First-principles data

SrMg2PtCd (space group I4mm) | r2SCAN+SOC | calculated band gap 0.00 eV